Relaxed structures from a DFT study of Ca on Zr's site next to interstitial H in ZrO2 (P21/c)

They can include metastable forms and reference structures, such as a clean host or a free molecule. Learned potentials proposed many of the starting structures, and made any amorphous part.

A periodic cell (CaHO96Zr47, charge -1), relaxed in HSE06:
145
Lattice="-4.2653 -10.3944 -5.2491 4.2653 -10.3944 5.2491 -11.1837 5.1972 5.2491" pbc="T T T"
Zr -3.365 -10.173 -3.72
O -4.928 -9.057 -2.737
O -4.46 -11.734 -2.519
O -4.474 -6.533 -2.499
O -2.614 -14.705 -1.823
O -7.782 -9.551 -1.801
O -2.609 -9.509 -1.828
O -2.611 -4.312 -1.835
Zr -6.04 -10.639 -1.519
Zr -6.042 -5.417 -1.531
Zr -3.808 -13.207 -1.09
Zr -8.957 -8.013 -1.106
Zr -3.812 -8.026 -1.097
O -7.045 -12.23 -0.863
O -2.089 -17.316 -0.79
O -2.081 -12.114 -0.805
O -12.397 -6.909 -0.789
O -7.234 -6.91 -0.801
O -2.106 -6.903 -0.794
O -0.238 -19.532 -0.098
O -5.347 -14.378 -0.116
O -0.221 -14.329 -0.125
O -10.537 -9.077 -0.135
O -5.384 -9.135 -0.115
O -0.246 -9.137 -0.129
O -10.537 -3.923 -0.123
O -5.36 -3.937 -0.144
O -0.225 -3.928 -0.129
O -4.842 -11.657 0.136
O -4.916 -6.457 0.123
O -10.067 -6.443 0.114
O -3.036 -13.889 0.795
O -8.212 -8.669 0.797
O -3.048 -8.701 0.783
O -13.362 -3.47 0.813
O -8.206 -3.499 0.783
O -3.04 -3.502 0.789
Zr -1.339 -17.98 1.109
Zr -6.518 -12.799 1.083
Zr -1.335 -12.776 1.092
Zr -11.633 -7.571 1.09
Zr -6.499 -7.573 1.105
Zr -1.344 -7.588 1.09
Zr -11.641 -2.382 1.093
Zr -6.492 -2.376 1.108
Zr -1.329 -2.377 1.086
Zr -4.242 -15.373 1.536
Zr 0.903 -15.371 1.52
Zr -9.423 -10.159 1.521
Zr -4.252 -10.184 1.526
Zr 0.897 -10.179 1.522
Zr -9.392 -4.977 1.527
Zr -4.265 -4.975 1.498
Zr 0.914 -4.972 1.52
Zr -4.275 0.189 1.539
O -2.531 -16.481 1.831
O -7.686 -11.258 1.78
O -2.53 -11.29 1.832
O -12.834 -6.079 1.822
O -7.696 -6.102 1.835
O -7.774 -0.93 1.835
O -2.531 -0.89 1.81
O -2.54 -6.126 1.859
O -5.843 -3.932 2.431
O -5.803 -14.261 2.513
O -0.666 -14.258 2.494
O -10.98 -9.054 2.504
O -5.821 -9.05 2.506
O -0.671 -9.07 2.507
O -10.974 -3.864 2.497
O -0.664 -3.872 2.502
O -5.829 1.374 2.51
O -5.462 -1.23 2.641
O -5.347 -16.911 2.745
O -5.371 -11.727 2.745
O -0.205 -11.736 2.734
O -0.173 -6.564 2.744
O -10.509 -6.534 2.74
O -10.531 -1.337 2.743
O -10.516 -11.727 2.768
O -5.331 -6.519 2.751
O -3.477 -14.69 3.415
O -8.649 -9.506 3.424
O -3.484 -9.498 3.415
O 1.654 -9.533 3.432
O -8.654 -4.31 3.423
O -3.318 -4.234 3.388
O -8.659 0.906 3.404
O -8.676 -14.74 3.475
H -2.872 -3.366 3.497
Zr -6.94 -15.807 3.723
Zr -12.085 -10.618 3.728
Zr -6.939 -10.616 3.706
Zr -1.781 -10.621 3.72
Zr -1.678 -5.509 3.732
Zr -12.079 -5.419 3.716
Zr -6.911 -5.388 3.737
Zr -12.086 -0.218 3.719
Zr -6.961 -0.207 3.715
Zr -4.697 -13.21 4.149
Zr 0.462 -13.21 4.141
Zr -9.832 -8.009 4.149
Zr -4.692 -8.014 4.15
Zr -9.848 -2.817 4.148
Zr -9.844 2.386 4.143
Zr -9.851 -13.214 4.16
Zr 0.482 -8.055 4.172
Ca -4.84 -2.717 4.213
O -8.13 -12.11 4.435
O 2.183 -12.118 4.445
O -8.158 -1.715 4.45
O -2.987 -12.095 4.462
O -8.122 -6.902 4.452
O -2.976 -6.884 4.464
O -1.111 -9.154 5.137
O -6.267 -9.135 5.115
O -6.414 -4.01 5.24
O -0.64 -11.679 5.343
O -10.957 -11.66 5.38
O -5.817 -11.658 5.359
O -10.946 -6.46 5.363
O -5.775 -6.485 5.365
O -0.627 -6.5 5.378
O -10.968 -1.255 5.367
O -5.939 -1.154 5.426
O -10.946 3.935 5.364
O -9.086 -8.679 6.043
O -3.929 -8.701 6.031
O -9.083 1.709 6.04
O 1.215 -8.688 6.064
O -9.141 -3.457 6.069
O -3.917 -3.519 6.176
Zr -7.37 -7.567 6.338
Zr -2.232 -7.573 6.362
Zr -7.389 -2.39 6.359
Zr -5.151 -10.177 6.763
Zr -5.147 -4.957 6.78
O -8.573 -11.279 7.069
O -8.569 -6.079 7.073
O -3.431 -6.114 7.102
O -8.586 -0.886 7.095
O -6.72 -9.059 7.745
O -6.721 -3.85 7.807
O -6.256 -6.539 7.993
Zr -7.804 -5.418 8.974

A periodic cell (CaHO96Zr47, charge -3), relaxed in HSE06:
145
Lattice="-4.2653 -10.3944 -5.2491 4.2653 -10.3944 5.2491 -11.1837 5.1972 5.2491" pbc="T T T"
Zr -3.375 -10.174 -3.73
O -4.941 -9.063 -2.703
O -4.493 -11.724 -2.477
O -4.47 -6.542 -2.492
O -2.605 -14.677 -1.839
O -7.768 -9.524 -1.841
O -2.595 -9.493 -1.834
O -2.632 -4.359 -1.811
Zr -6.062 -10.604 -1.533
Zr -6.046 -5.408 -1.52
Zr -3.817 -13.204 -1.101
Zr -8.949 -8.039 -1.122
Zr -3.805 -8.026 -1.084
O -7.246 -12.106 -0.81
O -2.121 -12.073 -0.78
O -12.387 -6.91 -0.798
O -7.233 -6.924 -0.813
O -2.093 -6.919 -0.772
O -2.097 -17.245 -0.724
O -5.379 -14.31 -0.131
O -0.246 -14.307 -0.121
O -10.523 -9.139 -0.119
O -5.38 -9.138 -0.107
O -0.212 -9.12 -0.119
O -5.398 -3.965 -0.103
O -0.224 -3.962 -0.115
O -10.52 -3.935 -0.128
O -0.165 -19.409 -0.001
O -4.927 -11.654 0.134
O -10.066 -6.472 0.115
O -4.912 -6.483 0.123
O -3.057 -13.864 0.796
O -8.198 -8.699 0.783
O -3.047 -8.707 0.801
O -13.278 -3.532 0.786
O -8.217 -3.491 0.783
O -3.072 -3.522 0.842
Zr -1.309 -17.944 1.121
Zr -6.497 -12.777 1.091
Zr -1.33 -12.756 1.108
Zr -11.651 -7.581 1.09
Zr -6.491 -7.59 1.09
Zr -1.327 -7.59 1.124
Zr -11.635 -2.377 1.095
Zr -6.516 -2.385 1.115
Zr -1.342 -2.377 1.068
Zr -4.225 0.234 1.408
Zr -4.239 -15.369 1.521
Zr 0.906 -15.356 1.531
Zr -9.415 -10.179 1.533
Zr -4.242 -10.185 1.548
Zr 0.956 -10.127 1.521
Zr -9.403 -4.987 1.504
Zr -4.256 -4.993 1.533
Zr 0.9 -4.986 1.53
O -2.502 -16.4 1.839
O -7.697 -11.287 1.828
O -12.828 -6.099 1.846
O -7.684 -6.092 1.796
O -2.55 -6.119 1.843
O -7.709 -0.877 1.823
O -2.52 -0.856 1.788
O -2.545 -11.298 1.86
O -0.67 -14.252 2.503
O -5.81 -14.246 2.496
O -5.828 -9.064 2.503
O -0.725 -9.108 2.518
O -10.969 -9.039 2.504
O -10.962 -3.862 2.5
O -5.824 -3.875 2.501
O -0.668 -3.878 2.503
O -5.826 1.341 2.514
O -5.375 -11.723 2.747
O -0.196 -11.731 2.747
O -10.499 -6.522 2.739
O -5.373 -6.546 2.735
O -10.513 -1.325 2.738
O -5.379 -1.342 2.746
O -5.341 -16.924 2.753
O -10.512 -11.676 2.773
O -0.226 -6.566 2.753
O 1.788 -9.088 3.066
O -8.619 -4.293 3.348
O -8.615 -14.694 3.436
O -3.502 -14.702 3.438
O -8.641 -9.495 3.406
O -3.507 -9.512 3.435
O -3.499 -4.32 3.426
O -8.653 0.912 3.41
Zr -6.93 -15.81 3.721
Zr -12.095 -10.62 3.747
Zr -6.936 -10.606 3.725
Zr -12.077 -5.42 3.725
Zr -6.932 -5.421 3.71
Zr -1.769 -5.439 3.729
Zr -12.085 -0.229 3.732
Zr -6.931 -0.203 3.707
Zr -1.732 -10.598 3.751
Zr -4.686 -13.199 4.146
Zr -9.823 -2.822 4.117
Zr -4.693 -2.827 4.142
Zr -9.878 2.419 4.139
Zr -9.842 -13.214 4.159
Zr 0.475 -13.211 4.177
Zr 0.498 -8.137 4.2
Zr -9.847 -8.009 4.152
Zr -4.692 -8.015 4.161
O -8.128 -6.917 4.413
O -8.135 -1.672 4.436
O 2.155 -12.248 4.489
O -8.131 -12.085 4.462
O -3.001 -12.096 4.455
O -3.013 -6.881 4.464
H 0.578 -10.091 4.695
O -6.272 -9.135 5.124
O -6.253 -3.935 5.098
O -1.315 -9.062 5.18
O -10.973 -6.465 5.34
O -5.818 -6.444 5.331
O -5.803 -11.652 5.369
O -0.732 -11.733 5.395
O -10.922 -11.61 5.381
O -0.684 -6.423 5.384
O -10.943 -1.283 5.377
O -5.811 -1.272 5.383
O -10.871 3.872 5.458
O -8.989 -3.563 5.856
O -9.079 -8.716 6.022
O -3.924 -3.485 6.03
O -9.062 1.672 6.035
O -3.988 -8.636 6.072
O 1.155 -8.503 6.184
Zr -7.379 -2.388 6.349
Zr -2.224 -7.565 6.363
Zr -7.377 -7.539 6.363
Zr -5.151 -10.148 6.784
Zr -5.142 -4.986 6.783
O -8.641 -6.149 6.979
O -8.582 -11.308 7.092
O -3.396 -6.042 7.082
O -8.588 -0.921 7.1
O -6.571 -3.763 7.702
O -6.748 -9.074 7.763
O -6.136 -6.587 7.905
Ca -7.834 -5.34 8.976

A periodic cell (CaHO96Zr47, charge -1), relaxed in DD-r2SCAN (20.6% exact exchange):
145
Lattice="-4.2734 -10.3983 -5.2344 4.2734 -10.3983 5.2344 -11.1317 5.1992 5.2344" pbc="T T T"
Zr -3.372 -10.18 -3.708
O -4.934 -9.058 -2.72
O -4.451 -11.739 -2.515
O -4.464 -6.537 -2.496
O -2.635 -14.736 -1.793
O -7.786 -9.577 -1.772
O -2.627 -9.535 -1.801
O -2.63 -4.338 -1.806
Zr -6.032 -10.638 -1.511
Zr -6.03 -5.412 -1.525
Zr -3.806 -13.205 -1.085
Zr -8.938 -8.009 -1.1
Zr -3.809 -8.023 -1.092
O -7.014 -12.255 -0.878
O -2.069 -17.347 -0.807
O -2.063 -12.142 -0.823
O -12.348 -6.935 -0.807
O -7.199 -6.937 -0.819
O -2.086 -6.929 -0.812
O -0.246 -19.54 -0.09
O -5.341 -14.385 -0.106
O -0.23 -14.335 -0.116
O -10.515 -9.081 -0.126
O -5.378 -9.139 -0.105
O -0.252 -9.142 -0.12
O -10.516 -3.926 -0.114
O -5.354 -3.938 -0.134
O -0.233 -3.931 -0.119
O -4.825 -11.656 0.132
O -4.896 -6.455 0.119
O -10.032 -6.442 0.108
O -3.044 -13.866 0.817
O -3.054 -8.679 0.802
O -8.205 -8.645 0.818
O -8.198 -3.474 0.804
O -3.045 -3.478 0.811
O -13.34 -3.444 0.834
Zr -1.331 -17.99 1.109
Zr -6.496 -12.806 1.082
Zr -1.328 -12.784 1.091
Zr -11.596 -7.577 1.089
Zr -6.475 -7.58 1.104
Zr -1.335 -7.595 1.088
Zr -11.604 -2.386 1.092
Zr -6.468 -2.381 1.109
Zr -1.321 -2.381 1.087
Zr -4.227 -15.382 1.534
Zr 0.903 -15.381 1.518
Zr -9.392 -10.166 1.518
Zr -4.236 -10.19 1.524
Zr 0.899 -10.186 1.519
Zr -9.362 -4.982 1.524
Zr -4.248 -4.98 1.498
Zr 0.914 -4.977 1.517
Zr -4.258 0.186 1.537
O -2.499 -16.46 1.806
O -2.5 -11.267 1.808
O -7.638 -11.234 1.757
O -12.773 -6.053 1.796
O -7.651 -6.079 1.81
O -2.51 -6.105 1.836
O -7.726 -0.902 1.81
O -2.501 -0.864 1.787
O -5.825 -3.929 2.436
O -5.787 -14.263 2.514
O -0.663 -14.259 2.496
O -10.948 -9.054 2.506
O -0.667 -9.069 2.508
O -5.803 -9.049 2.509
O -10.942 -3.861 2.499
O -0.663 -3.87 2.504
O -5.812 1.376 2.511
O -5.429 -1.233 2.633
O -5.317 -16.92 2.733
O -5.339 -11.732 2.733
O -0.188 -11.741 2.722
O -0.155 -6.567 2.731
O -10.463 -6.537 2.728
O -5.298 -6.521 2.74
O -10.484 -1.338 2.731
O -10.47 -11.731 2.756
O -3.473 -14.72 3.429
O 1.643 -9.561 3.447
O -8.63 -9.533 3.438
O -3.478 -9.522 3.428
O -8.636 -4.335 3.436
O -3.314 -4.257 3.402
O -8.642 0.881 3.421
O -8.659 -14.77 3.49
H -2.863 -3.393 3.496
Zr -6.907 -15.806 3.715
Zr -12.036 -10.615 3.72
Zr -6.904 -10.613 3.698
Zr -1.761 -10.618 3.712
Zr -1.656 -5.506 3.723
Zr -12.03 -5.414 3.707
Zr -6.878 -5.383 3.729
Zr -12.036 -0.211 3.711
Zr -6.924 -0.201 3.708
Zr -9.808 -13.212 4.149
Zr -4.67 -13.208 4.14
Zr 0.474 -13.208 4.131
Zr -9.791 -8.006 4.139
Zr -4.666 -8.01 4.141
Zr -9.805 -2.811 4.138
Zr -9.803 2.394 4.134
Zr 0.495 -8.052 4.161
Ca -4.811 -2.713 4.201
O -8.073 -12.139 4.403
O -2.945 -12.123 4.43
O 2.21 -12.145 4.416
O -8.066 -6.928 4.421
O -2.936 -6.906 4.435
O -8.099 -1.74 4.418
O -1.097 -9.156 5.13
O -6.239 -9.138 5.11
O -6.379 -4.011 5.23
O -5.774 -11.658 5.34
O -0.611 -11.677 5.325
O -10.889 -6.458 5.343
O -5.734 -6.482 5.347
O -10.91 -1.252 5.348
O -10.889 3.941 5.346
O -10.9 -11.66 5.361
O -0.597 -6.499 5.358
O -5.897 -1.15 5.409
O -3.914 -8.678 6.038
O -9.054 1.738 6.049
O -9.057 -8.655 6.05
O 1.216 -8.665 6.071
O -9.108 -3.433 6.075
O -3.906 -3.487 6.185
Zr -7.325 -7.573 6.323
Zr -2.201 -7.579 6.347
Zr -7.343 -2.393 6.343
Zr -5.113 -10.184 6.747
Zr -5.11 -4.962 6.763
O -8.504 -11.256 7.029
O -8.502 -6.056 7.036
O -3.378 -6.087 7.063
O -8.518 -0.86 7.056
O -6.68 -9.057 7.733
O -6.68 -3.848 7.792
O -6.201 -6.541 7.967
Zr -7.748 -5.413 8.953

A periodic cell (CaHO96Zr47, charge -3), relaxed in DD-r2SCAN (20.6% exact exchange):
145
Lattice="-4.2734 -10.3983 -5.2344 4.2734 -10.3983 5.2344 -11.1317 5.1992 5.2344" pbc="T T T"
Zr -3.385 -10.182 -3.718
O -4.945 -9.063 -2.685
O -4.48 -11.731 -2.474
O -4.461 -6.545 -2.487
O -2.621 -14.705 -1.813
O -7.772 -9.558 -1.805
O -2.613 -9.52 -1.806
O -2.655 -4.388 -1.778
Zr -6.048 -10.605 -1.525
Zr -6.035 -5.401 -1.511
Zr -3.812 -13.204 -1.096
Zr -8.928 -8.036 -1.12
Zr -3.8 -8.023 -1.078
O -7.21 -12.139 -0.828
O -2.1 -12.102 -0.797
O -7.196 -6.952 -0.834
O -12.34 -6.936 -0.814
O -2.071 -6.948 -0.789
O -2.086 -17.263 -0.725
O -5.37 -14.319 -0.122
O -0.254 -14.314 -0.111
O -10.5 -9.145 -0.113
O -5.372 -9.143 -0.097
O -0.223 -9.125 -0.112
O -5.392 -3.964 -0.094
O -0.23 -3.968 -0.104
O -10.502 -3.94 -0.121
O -0.179 -19.418 0.005
O -4.907 -11.655 0.129
O -10.03 -6.474 0.107
O -4.892 -6.48 0.12
O -3.063 -13.842 0.818
O -8.191 -8.674 0.804
O -3.054 -8.683 0.824
O -13.259 -3.508 0.807
O -8.212 -3.462 0.804
O -3.085 -3.484 0.868
Zr -1.306 -17.953 1.128
Zr -6.475 -12.788 1.089
Zr -1.321 -12.763 1.106
Zr -11.613 -7.589 1.088
Zr -6.469 -7.596 1.089
Zr -1.317 -7.599 1.125
Zr -11.599 -2.381 1.092
Zr -6.489 -2.39 1.111
Zr -1.332 -2.383 1.068
Zr -4.203 0.23 1.411
Zr -4.222 -15.381 1.518
Zr 0.905 -15.367 1.531
Zr -9.385 -10.188 1.529
Zr -4.231 -10.192 1.543
Zr 0.956 -10.13 1.515
Zr -9.372 -4.993 1.498
Zr -4.238 -4.996 1.531
Zr 0.9 -4.996 1.529
O -2.464 -16.368 1.818
O -7.652 -11.266 1.802
O -2.518 -11.277 1.832
O -12.771 -6.079 1.821
O -7.636 -6.066 1.768
O -2.515 -6.09 1.814
O -7.661 -0.852 1.794
O -2.482 -0.831 1.767
O -5.792 -14.25 2.496
O -0.665 -14.247 2.508
O -5.812 -9.063 2.505
O -0.717 -9.108 2.522
O -10.938 -9.042 2.505
O -10.931 -3.861 2.498
O -5.805 -3.872 2.502
O -0.664 -3.876 2.504
O -5.807 1.347 2.512
O -5.309 -16.931 2.738
O -5.345 -11.73 2.734
O -0.177 -11.726 2.738
O -0.207 -6.571 2.743
O -10.452 -6.528 2.725
O -5.341 -6.548 2.724
O -10.468 -1.325 2.723
O -5.343 -1.343 2.73
O -10.467 -11.684 2.761
O 1.796 -9.081 3.052
O -8.596 -14.724 3.448
O -8.622 -9.523 3.418
O -3.507 -9.54 3.447
O -8.6 -4.32 3.354
O -3.494 -4.348 3.44
O -8.63 0.892 3.417
O -3.502 -14.736 3.456
Zr -6.896 -15.813 3.711
Zr -12.044 -10.619 3.74
Zr -6.904 -10.606 3.716
Zr -1.729 -10.601 3.739
Zr -12.028 -5.417 3.714
Zr -6.899 -5.416 3.701
Zr -1.748 -5.435 3.72
Zr -12.038 -0.223 3.725
Zr -6.895 -0.198 3.695
Zr -9.805 -13.216 4.149
Zr -4.664 -13.201 4.135
Zr -9.805 -8.007 4.142
Zr -9.781 -2.818 4.101
Zr -4.666 -2.822 4.131
Zr -9.836 2.424 4.129
Zr 0.487 -13.204 4.166
Zr 0.519 -8.132 4.198
Zr -4.669 -8.011 4.151
O -8.076 -12.114 4.43
O -2.962 -12.128 4.418
O -8.072 -6.943 4.382
O -2.97 -6.911 4.429
O -8.078 -1.693 4.399
O 2.193 -12.285 4.452
H 0.672 -10.087 4.736
O -6.243 -9.14 5.119
O -6.223 -3.94 5.092
O -1.279 -9.079 5.164
O -5.761 -11.654 5.347
O -10.914 -6.464 5.321
O -5.775 -6.446 5.314
O -0.706 -11.729 5.369
O -10.864 -11.614 5.364
O -0.656 -6.424 5.363
O -10.883 -1.283 5.357
O -5.768 -1.273 5.363
O -10.814 3.878 5.436
O -8.954 -3.548 5.84
O -9.048 -8.696 6.029
O -3.907 -3.464 6.034
O -9.027 1.689 6.038
O -3.965 -8.62 6.071
O 1.146 -8.464 6.214
Zr -2.192 -7.574 6.344
Zr -7.333 -7.546 6.349
Zr -7.336 -2.398 6.333
Zr -5.111 -10.157 6.765
Zr -5.105 -4.993 6.767
O -8.573 -6.126 6.942
O -3.344 -6.025 7.042
O -8.516 -11.287 7.055
O -8.526 -0.908 7.068
O -6.706 -9.074 7.75
O -6.53 -3.765 7.688
O -6.087 -6.59 7.884
Ca -7.785 -5.338 8.956

A periodic cell (CaHO96Zr47, charge -1), relaxed in r2SCAN:
145
Lattice="-4.2817 -10.4501 -5.2588 4.2817 -10.4501 5.2588 -11.1779 5.2251 5.2588" pbc="T T T"
Zr -3.381 -10.226 -3.727
O -4.952 -9.102 -2.734
O -4.46 -11.798 -2.526
O -4.473 -6.57 -2.507
O -2.642 -14.811 -1.797
O -7.81 -9.627 -1.776
O -2.634 -9.586 -1.805
O -2.637 -4.362 -1.81
Zr -6.05 -10.695 -1.516
Zr -6.048 -5.444 -1.53
Zr -3.82 -13.275 -1.092
Zr -8.969 -8.054 -1.108
Zr -3.822 -8.067 -1.099
O -7.041 -12.32 -0.886
O -2.075 -17.436 -0.815
O -2.07 -12.205 -0.83
O -12.391 -6.973 -0.816
O -7.224 -6.974 -0.827
O -2.092 -6.967 -0.821
O -0.25 -19.638 -0.091
O -5.363 -14.457 -0.108
O -0.234 -14.407 -0.118
O -5.401 -9.185 -0.107
O -0.256 -9.188 -0.122
O -10.555 -9.128 -0.128
O -5.376 -3.958 -0.136
O -0.237 -3.951 -0.121
O -10.556 -3.946 -0.116
O -4.84 -11.713 0.133
O -10.065 -6.473 0.11
O -4.91 -6.487 0.12
O -3.056 -13.932 0.825
O -8.234 -8.685 0.826
O -3.066 -8.72 0.81
O -13.388 -3.459 0.842
O -8.229 -3.487 0.813
O -3.058 -3.492 0.82
Zr -1.336 -18.076 1.116
Zr -6.519 -12.865 1.089
Zr -1.332 -12.843 1.099
Zr -11.636 -7.61 1.096
Zr -6.497 -7.612 1.111
Zr -1.339 -7.628 1.096
Zr -11.644 -2.394 1.1
Zr -6.491 -2.389 1.116
Zr -1.326 -2.388 1.095
Zr -4.246 -15.455 1.539
Zr 0.903 -15.453 1.523
Zr -9.428 -10.212 1.523
Zr -4.255 -10.236 1.529
Zr 0.898 -10.232 1.524
Zr -9.399 -5.002 1.529
Zr -4.267 -4.999 1.504
Zr 0.913 -4.997 1.523
Zr -4.277 0.191 1.542
O -2.51 -16.539 1.81
O -7.668 -11.288 1.761
O -2.511 -11.321 1.812
O -12.821 -6.081 1.8
O -7.68 -6.106 1.813
O -2.521 -6.132 1.839
O -7.755 -0.903 1.813
O -2.513 -0.866 1.792
O -5.852 -3.946 2.448
O -5.814 -14.333 2.524
O -0.672 -14.329 2.506
O -10.993 -9.099 2.516
O -5.83 -9.092 2.519
O -0.676 -9.113 2.519
O -10.988 -3.879 2.509
O -0.672 -3.888 2.515
O -5.839 1.383 2.521
O -5.448 -1.241 2.649
O -5.336 -17.005 2.747
O -5.358 -11.791 2.746
O -0.189 -11.8 2.737
O -10.501 -6.571 2.741
O -0.155 -6.601 2.745
O -10.52 -1.346 2.745
O -10.507 -11.791 2.769
O -5.317 -6.553 2.754
O -3.496 -9.573 3.449
O -3.333 -4.282 3.423
O -8.678 0.882 3.441
O -8.693 -14.845 3.509
O -3.49 -14.796 3.45
O -8.665 -9.584 3.458
O 1.645 -9.611 3.466
O -8.672 -4.36 3.456
H -2.877 -3.411 3.514
Zr -6.935 -15.889 3.735
Zr -12.082 -10.672 3.739
Zr -6.932 -10.67 3.718
Zr -1.771 -10.676 3.731
Zr -1.665 -5.537 3.742
Zr -12.076 -5.446 3.727
Zr -6.905 -5.414 3.748
Zr -12.082 -0.217 3.73
Zr -6.952 -0.206 3.727
Zr 0.469 -13.279 4.148
Zr -9.85 -13.282 4.167
Zr -4.694 -13.279 4.156
Zr -9.833 -8.05 4.156
Zr -4.69 -8.054 4.158
Zr 0.489 -8.097 4.179
Zr -9.847 -2.83 4.156
Ca -4.837 -2.73 4.221
Zr -9.845 2.401 4.151
O -8.108 -12.202 4.419
O -2.961 -12.187 4.446
O 2.212 -12.208 4.432
O -8.101 -6.965 4.436
O -2.952 -6.943 4.45
O -8.132 -1.752 4.433
O -6.271 -9.184 5.133
O -1.111 -9.203 5.153
O -6.412 -4.031 5.253
O -10.942 -11.718 5.387
O -5.798 -11.715 5.366
O -0.617 -11.736 5.352
O -10.931 -6.49 5.37
O -5.758 -6.513 5.373
O -0.602 -6.531 5.385
O -10.951 -1.258 5.374
O -5.919 -1.158 5.434
O -10.931 3.961 5.372
O -9.097 -8.696 6.082
O -3.936 -8.718 6.071
O 1.213 -8.706 6.103
O -9.147 -3.448 6.107
O -9.094 1.749 6.082
O -3.93 -3.501 6.217
Zr -7.358 -7.606 6.354
Zr -2.215 -7.612 6.378
Zr -7.375 -2.4 6.376
Zr -5.142 -10.23 6.776
Zr -5.139 -4.982 6.793
O -8.543 -11.309 7.058
O -8.541 -6.083 7.064
O -3.399 -6.114 7.09
O -8.558 -0.861 7.084
O -6.717 -9.101 7.768
O -6.717 -3.867 7.827
O -6.23 -6.574 8.005
Zr -7.785 -5.445 8.997

A periodic cell (CaHO96Zr47, charge -3), relaxed in r2SCAN:
145
Lattice="-4.2817 -10.4501 -5.2588 4.2817 -10.4501 5.2588 -11.1779 5.2251 5.2588" pbc="T T T"
Zr -3.394 -10.229 -3.738
O -4.963 -9.109 -2.7
O -4.49 -11.79 -2.486
O -4.471 -6.579 -2.498
O -2.628 -14.782 -1.816
O -7.796 -9.607 -1.81
O -2.621 -9.572 -1.81
O -2.66 -4.412 -1.782
Zr -6.065 -10.662 -1.529
Zr -6.052 -5.433 -1.517
Zr -3.826 -13.275 -1.103
Zr -8.961 -8.08 -1.126
Zr -3.813 -8.067 -1.086
O -7.234 -12.202 -0.836
O -2.106 -12.166 -0.806
O -12.383 -6.974 -0.822
O -7.221 -6.989 -0.841
O -2.078 -6.985 -0.797
O -2.092 -17.353 -0.733
O -5.393 -14.391 -0.124
O -0.259 -14.387 -0.113
O -10.541 -9.191 -0.114
O -5.395 -9.189 -0.099
O -0.226 -9.172 -0.114
O -10.543 -3.96 -0.122
O -5.415 -3.985 -0.096
O -0.235 -3.988 -0.106
O -0.184 -19.516 0.001
O -4.921 -11.712 0.13
O -10.063 -6.505 0.109
O -4.905 -6.512 0.121
O -3.076 -13.908 0.826
O -8.221 -8.715 0.812
O -3.066 -8.724 0.832
O -13.307 -3.522 0.816
O -8.243 -3.476 0.813
O -3.096 -3.499 0.876
Zr -1.309 -18.04 1.134
Zr -6.497 -12.847 1.096
Zr -1.325 -12.823 1.114
Zr -11.654 -7.622 1.095
Zr -6.491 -7.629 1.096
Zr -1.321 -7.632 1.133
Zr -11.64 -2.388 1.1
Zr -6.512 -2.397 1.119
Zr -1.336 -2.39 1.075
Zr -4.223 0.234 1.418
Zr -4.241 -15.452 1.524
Zr 0.905 -15.438 1.536
Zr -9.421 -10.234 1.534
Zr -4.25 -10.238 1.548
Zr 0.955 -10.177 1.52
Zr -9.41 -5.014 1.503
Zr -4.258 -5.017 1.535
Zr 0.899 -5.016 1.534
O -2.475 -16.448 1.821
O -7.682 -11.319 1.806
O -2.529 -11.33 1.836
O -12.818 -6.106 1.825
O -7.666 -6.094 1.772
O -2.526 -6.118 1.818
O -7.69 -0.852 1.797
O -2.495 -0.833 1.772
O -5.82 -14.32 2.507
O -0.673 -14.317 2.518
O -0.725 -9.153 2.533
O -10.983 -9.087 2.515
O -5.839 -9.107 2.515
O -10.976 -3.879 2.509
O -5.833 -3.891 2.512
O -0.674 -3.895 2.514
O -5.834 1.354 2.523
O -5.364 -11.789 2.747
O -10.49 -6.561 2.739
O -5.359 -6.582 2.738
O -5.362 -1.35 2.744
O -10.504 -1.332 2.737
O -5.328 -17.016 2.752
O -0.177 -11.785 2.753
O -10.504 -11.744 2.774
O -0.208 -6.606 2.758
O 1.8 -9.138 3.077
O -8.657 -9.573 3.439
O -8.636 -4.346 3.377
O -8.665 0.894 3.438
O -8.633 -14.801 3.469
O -3.518 -14.812 3.476
O -3.523 -9.591 3.467
O -3.511 -4.372 3.459
Zr -6.924 -15.896 3.73
Zr -6.931 -10.663 3.735
Zr -1.756 -5.467 3.739
Zr -12.073 -5.449 3.733
Zr -6.926 -5.448 3.72
Zr -12.083 -0.229 3.744
Zr -6.922 -0.203 3.714
Zr -12.089 -10.677 3.76
Zr -1.736 -10.657 3.758
Zr -9.824 -2.836 4.119
Zr -4.689 -2.842 4.148
Zr -9.879 2.431 4.146
Zr -9.847 -13.285 4.166
Zr -4.688 -13.271 4.152
Zr 0.482 -13.274 4.184
Zr 0.514 -8.179 4.219
Zr -9.848 -8.051 4.159
Zr -4.691 -8.056 4.168
O -8.11 -12.177 4.447
O -2.977 -12.192 4.434
O -8.107 -6.98 4.398
O -2.986 -6.947 4.446
O -8.112 -1.705 4.414
O 2.193 -12.343 4.47
H 0.661 -10.134 4.763
O -6.276 -9.186 5.141
O -6.254 -3.96 5.114
O -1.298 -9.123 5.188
O -10.956 -6.496 5.348
O -5.798 -6.478 5.34
O -0.712 -11.788 5.395
O -10.905 -11.671 5.389
O -5.784 -11.711 5.374
O -0.661 -6.456 5.39
O -10.926 -1.289 5.383
O -5.792 -1.278 5.388
O -10.857 3.9 5.46
O -8.995 -3.559 5.877
O -9.087 -8.737 6.06
O -3.988 -8.659 6.104
O -3.929 -3.478 6.067
O -9.068 1.701 6.071
O 1.143 -8.505 6.246
Zr -7.364 -7.58 6.379
Zr -2.205 -7.607 6.376
Zr -7.366 -2.402 6.363
Zr -5.14 -10.203 6.795
Zr -5.134 -5.014 6.795
O -8.611 -6.154 6.972
O -8.555 -11.34 7.083
O -3.366 -6.052 7.07
O -8.566 -0.911 7.098
O -6.569 -3.785 7.723
O -6.743 -9.118 7.785
O -6.116 -6.622 7.922
Ca -7.819 -5.37 8.995
